DFT results

## single Rh adatom on chlorinated monoclinic HfO2(-111), with 2.3 terminal Cl and 6.9 bridging Cl per nm², not restricted to non-reactive adsorption
HSE06+D3(BJ)//r2SCAN+rVV10 results
remark: the same calculation in r2SCAN+rVV10 missed its lab check; may include a change of the surface itself; it reacts with the surface, and a lower structure may well be missing
binding energy against the free atom (positive if bound): 3.06 eV

## rutile TiO2, (111) film, strain ratio ε/ε_coherent = 25% on SnO2, SG C2
r2SCAN+rVV10 results
remark: not checked against measurements; its symmetry isn't settled
mean bond length of Ti: 1.959 Å
shortest bond of Ti: 1.902 Å
effective coordination number of Ti: 5.9
largest displacement of Ti from its ideal site: 0.08 Å
largest displacement of O from its ideal site: 0.01 Å

## isolated Na atom on free-standing monolayer octahedral (1T) PtSe2 with one Pt site vacant
RPBE on r2SCAN+rVV10 geometries results
remark: not checked against measurements
barrier to pass through the sheet from where it lands (from above): 0.66 eV
barrier to pass through the sheet from where it lands (from below): 0.65 eV

## Al_Rh in the outermost atomic layer of Rh(111)
BEEF-vdW on rescaled rev-vdW-DF2 geometries results
remark: the same calculation in rev-vdW-DF2 missed its lab check on pure metals
substitution energy (Al taken from solid Al, Rh returned to solid Rh): -1.98 eV
segregation energy (from the like site 4.3 Å deep, negative if this site is favored): -0.26 eV

## β-phase Si3N4(0001) with 6.0 NH2 and 6.0 NH per nm² and 4.0 HF per nm² adsorbed on it, A = 1.50 nm² per surface cell
rev-vdW-DF2//r2SCAN+rVV10 results
shift of the vacuum level from the unmodified surface (against the potential deep in the slab): 0.66 eV

## Si-O cleavage by aqueous HF/HCl in a Si(OSiH3)(OH)2-OSiH3 cluster representing SiO2, 3 additional explicit water molecules, 1 M preassociated etchant, associative pathway
PBE0-D3(BJ)/SMD//B3LYP-D4 results
remark: this method missed its lab check
Gibbs energy of the reactant complex relative to the separated reactants (25 °C): 11.1 kJ/mol
Gibbs energy of the first transition state relative to the separated reactants (Si-F forms and 3 H transfers, 25 °C): 65.2 kJ/mol
Gibbs energy of the first intermediate relative to the separated reactants (adduct, 25 °C): 29.4 kJ/mol
Gibbs energy of the second intermediate relative to the separated reactants (adduct, 25 °C): 45.4 kJ/mol
Gibbs energy of the third intermediate relative to the separated reactants (adduct, 25 °C): 40.3 kJ/mol
Gibbs energy of the fourth transition state relative to the separated reactants (Si-O breaks, 25 °C): 42.4 kJ/mol

## β-Ga2O3:Ge (C2/m) with [Ge] = 1.6×10²¹ cm⁻³ (4.17% of the Ga sites), uncharged dopants in a regular array, each next to 4 oxygen atoms, r2SCAN lattice as before doping, mirror-only site symmetry, SOC ignored
TASK on r2SCAN geometries results
remark: not checked against measurements; another form is close in energy, and other methods may prefer it
band velocity relative to the undoped band's (corrected for the array's band folding, at the Fermi surface): 0.99
spectral weight kept by the unfolded band (at the Fermi surface): 91 %
share of the band on Ge (at the Fermi surface): 7.8 %
share of the band on the replaced atom before doping (at the Fermi surface): 2.2 %

## a-Al2O3 with F coverage of 7.2 nm⁻², F atom (bonded to B, and to Al of the surface; one of 2 alike) of intact adsorbed BF3, adsorbed at a surface density of 0.90 × 10¹⁴ per cm²
r2SCAN ΔSCF on r2SCAN+rVV10 geometries results
remark: not checked against measurements; one small patch, and a learned potential made the glass; the surface is metastable, as it has a lower form; a bond of the surface opens
core-level F 1s binding-energy shift (relative to F bonded to B in gaseous BF3): -1.29 eV
initial-state part of the F 1s shift (relative to F bonded to B in gaseous BF3): 0.52 eV
final-state (screening) part of the F 1s shift (relative to F bonded to B in gaseous BF3): -1.81 eV

## decomposition of AlH(CH3)2* to AlH(CH3)* + CH3* on the (110) face of NiAl terminated by both aluminum and nickel and carrying 12.8 Al adatoms per square nanometer, lateral cell area: 0.94 nm²
RPBE//rev-vdW-DF2 results
remark: this method puts whole depositions too far uphill; an adsorbed state may be short-lived; the surface itself rearranges
reaction energy (each species adsorbed separately): -0.20 eV

## fluorinated MgO(111), with 13.1 bridging F per nm², recoil ejection of F from the surface, kick along the outward normal to the F atom, which has 3 F-Mg bonds to the surface and is outermost, 0.91 nm² cell at 0 K, one trajectory after a recoil of 9.176 eV
r2SCAN molecular dynamics results
remark: the fragment may still share charge with the slab where its flight was stopped
greatest force pulling the F back: 3.62 eV/Å
rise of the F at the greatest force: 0.89 Å
angle of its flight from the normal (as the F comes clear): 0 degrees
kinetic energy of its lateral motion (as the F comes clear): 0.00 eV
kinetic energy of the slab (as the F comes clear): 0.33 eV
largest displacement in the slab (as the F comes clear): 0.20 Å

## TiN(111), with a full layer of O in the places of the next N, and H on one O in three, reaction O-H* + MoCl5 → O-MoCl4* + HCl at a full inhibitor layer of trimethoxy(propyl)silane (bound by Si(nPr)(OMe)3 + H* → SiC5H13O2* + CH4O; 1.8 per nm²), 1.62 nm² cell
r2SCAN+rVV10 results
remark: not checked against measurements; from a constrained structure, not a true saddle
transition-state energy (relative to the separated reactants): -1.16 eV
shift of the transition-state energy by the inhibitor (inhibited less uninhibited surface, each at its best site): 0.17 eV

## Ba5Sn3 (space group I4/mcm), r2SCAN structure
r²SCAN results
remark: its Fermi surface is small, so slight doping could change this greatly
product ρλ of resistivity and mean free path (constant mean free path, along a): 147 ×10⁻¹⁶ Ω m²
product ρλ of resistivity and mean free path (constant mean free path, along c): 388 ×10⁻¹⁶ Ω m²
product ρλ of resistivity and mean free path (constant mean free path, from the conductivity's mean over directions): 185 ×10⁻¹⁶ Ω m²

## reaction Mo((CH3)3CN)* + O* → Mo(CH3C(CH2)(CH3)N)* + OH* on Mo(110)
rev-vdW-DF2 results
remark: this method missed its lab check; a bond is so stretched that an adsorbate may be little more than its pieces; a ligand is bound by another atom than usual; the barrier may be far too high, as the path may not begin at the reactant's lowest pose
activation barrier from the separately adsorbed reactants: 1.86 eV

## Ga2O3 in the amorphous phase, Ga atom (bonded to 5 O; 3.75 Å from the defect) at interstitial H (charge -1; as a hydroxyl; nearest metals Ga at 2.4 Å, Ga at 2.7 Å, Ga at 3.6 Å, Ga at 3.7 Å and Ga at 3.7 Å)
r²SCAN results
remark: not checked against measurements; a learned potential made the glass; metals trap two of the electrons, and in HSE06 such forms are almost never as stable as charge +1; without the cell's charged background, about 0.2 eV higher per unit of positive charge; with the core hole its sign may differ
initial-state Ga 1s binding-energy shift (relative to its element's mean in the defect-free film): 0.00 eV
initial-state Ga 1s binding-energy shift (relative to the same atom without the defect): 0.12 eV

## InGaZnO4 (space group P2/m), N on O's site next to Si on Ga's site, Ga and Zn ordered in rows, charge +2, C1 symmetry, local vibrational mode: the 2nd highest of 3
HSE06 at r2SCAN's lattice results
remark: its lab check passed, but had no case like this
harmonic wavenumber: 899 cm-1

## O vacancy near the interface of SiO2 on the (0001) and (000-1) faces of 4H-SiC, 1.7 Å into amorphous SiO2 from interface 2 (C face, (000-1), of 4H-SiC), site bonded to 2 Si
r²SCAN results
remark: one site in one model; one charge is only metastable; the same calculation in HSE06 missed its lab check
transition level above valence band of 4H-SiC (-1/-2): 3.02 eV